pristine Ir(111), N atom (bonded to 2 C and Ta, and to Ir of the surface; one of 3 alike) of intact adsorbed Ta(NMe2)5, surface concentration Γ = 0.98 nm⁻² by r2SCAN+rVV10 (remark: partly dissociated, with a bond stretched by over 18%) → N-C bond distance 1.48 Å, N-Ta bond distance 2.28 Å, bond length between adsorbate N and surface Ir 2.18 Å, height along the surface normal, measured from the adsorbate-free slab's topmost heavy atom 2.4 Å
oxygen interstitial defect in amorphous In-Ga-Zn oxide of metal composition In:Ga:Zn = 1:1:2, charge -1, with O bonded to Ga at 1.85 Å, Ga at 1.88 Å by DFT (r2SCAN) (remark: a learned potential made the glass) → Bader charge on that O atom -0.98 e
L12 Mg3In in Pm-3m, no. 221, single-crystalline, specularity parameter p = 0, average over crystal orientations by PBEsol + a Boltzmann size-effect model (remark: not checked against measurements; its bulk resistivity comes from a calculation that missed its lab check) → ρ(295 K) of a square wire, w = h = 5 nm 23.6 μΩ-cm, ρ(295 K) of a square wire, w = h = 10 nm 14.7 μΩ-cm, ρ(295 K) of a square wire, w = h = 20 nm 10.1 μΩ-cm, ρ(295 K) of a square wire, w = h = 50 nm 7.45 μΩ-cm
amorphous InGaZnO4, Zn atom (neighbours O at 1.88, 1.92, 1.96 and 2.02 Å; H at 1.98 Å; nearest metal Zn at 3.04 Å; 1.98 Å from the defect) at interstitial H (charge 0; as H on metal; nearest metals Zn at 2.0 Å, Ga at 2.3 Å, Ga at 2.5 Å, Zn at 2.6 Å and Zn at 2.7 Å) by HSE06 on r2SCAN geometries (remark: a learned potential made the glass; the structure isn't a minimum in HSE06; this form is never the stable one in HSE06) → s-projected atomic spin population (PAW sphere) -0.010 electrons, α minus β p-electron population in the atom's PAW sphere -0.004 electrons, d contribution to the atomic spin moment inside the PAW sphere 0.042 electrons
sinoite (disilicon dinitride oxide), N_O defect, charge 0, spin 1/2, about Cs symmetry, nucleus: N with 3 Si at 1.72 Å, 2.65 Å from the atom with the most spin, mean of 2 alike by DD-PBE0 on HSE06 geometries → ¹⁴N isotropic hyperfine coupling constant 8.74 MHz, dipolar hyperfine coupling T of ¹⁴N (A∥ = A_iso + 2T) 2.75 MHz, quadrupolar coupling constant CQ for nitrogen-14 -1.97 MHz, N↑ − N↓ in the atom's Voronoi cell 0.047 electrons
wurtzite ZnO co-doped with Na (8.33% of cation sites) and Ga (8.33% of cation sites), cell and ions relaxed to zero stress, one Zn40Na4Ga4O48 SQS cell, single ferroelectric domain by DFT (r2SCAN) (remark: not checked against measurements) → elastic modulus C11 192 GPa, elastic modulus C12 115 GPa, elastic modulus C13 100 GPa, elastic modulus C33 186 GPa, elastic modulus C44 37 GPa
orthorhombic antipolar HfO2 (space group No. 61, Pbca) containing yttrium on 18.8% of its cation sites and charge-balancing oxygen vacancies on 4.69% of its O sites, stress-free, Hf26Y6O61 SQS supercell, one configuration by r2SCAN+rVV10 (remark: a more distorted form of the stress-free antipolar phase is lower) → shortest axis of the pseudocubic unit cell 5.071 Å, bpc (apc ≤ bpc ≤ cpc) 5.120 Å, longest pseudocubic axis 5.240 Å
O⁻ + SeOCl⁺ ion-pair channel of gas-phase SeO2Cl under electron impact by ωB97M-V//ωB97X-D3(BJ) (remark: not checked against measurements) → thermodynamic threshold (T = 0 K) 10.38 eV
gaseous GaH2(OtBu), name: (tert-butoxo)dihydridogallium by ωB97M-V without VV10//ωB97X-D3(BJ) → permanent electric dipole moment 1.16 D
bare Cu(111), reaction IiPr → C9H15N2* + H* (by C-H scission; IiPr = 1,3-diisopropylimidazol-2-ylidene), 1.48 nm² cell by r2SCAN+rVV10 (remark: this method missed its lab check on barriers) → surface reaction barrier starting from the adsorbed state 1.36 eV, transition-state level, with the zero of energy at the separated reactants -0.93 eV
θ-TaN in P-6m2, Al on Ta's site by DFT (r2SCAN) (remark: not checked against measurements) → lowest eigenvalue of the elastic dipole tensor (positive for lattice expansion) -4.4 eV, intermediate eigenvalue of the elastic dipole tensor (positive for lattice expansion) -4.4 eV, largest eigenvalue of the defect force-dipole tensor (positive when the defect expands the lattice) -4.1 eV
gas-phase EI fragmentation SbOBr + e⁻ → [SbO]⁺ + Br + 2e⁻ by PBE0-D3(BJ)//ωB97X-D3(BJ) (remark: not checked against measurements) → thermodynamic threshold (T = 0 K) 11.11 eV
Fe adatom on free-standing phosphorene by dielectric-dependent range-separated hybrid r2SCAN (remark: depends on the cell's size; the same atoms are lower as another defect; such values missed their lab check) → (0/-1) level relative to the valence band maximum 1.90 eV, (0/-1) level's depth below the conduction band minimum 0.25 eV, vacuum-aligned ε(0/-1) -3.86 eV
H/Si(001)-(2×1) (fully covered apart from the reacting sites), band of the symmetric Si-H stretch of SiH3 bonded to Ge (one mode per cell) at the reacting site after the step Si2H6(g) → SiH3* + SiH3* (at the two atoms of one dimer (bare Si and bare Ge)), cell area 2.4 nm² by DFT (PBEsol) (remark: the product may have lower forms) → mean bond distance of the stretching bonds 1.499 Å
gas-phase EI fragmentation RuOBr4 + e⁻ → [RuBr4]⁺ + O + 2e⁻ by ωB97M-V//ωB97X-D3(BJ) (remark: not checked against measurements) → thermodynamic threshold (T = 0 K) 12.29 eV
isolated TiO2(100) slab of 8 cation layers cleaved from bulk anatase (I41/amd), (2×1) surface cell, 4 × (O → NH) substitution per face per 72 Å² by LDA on r2SCAN+rVV10 geometries (remark: not checked against measurements) → surface energy per unit area (mean of both faces, relative to the crystal and free NH3 and H2O at 0 K) 1.7 J/m2, reaction energy relative to the bare film per O replaced by NH, with NH3 consumed and H2O released (negative if favorable) 0.852 eV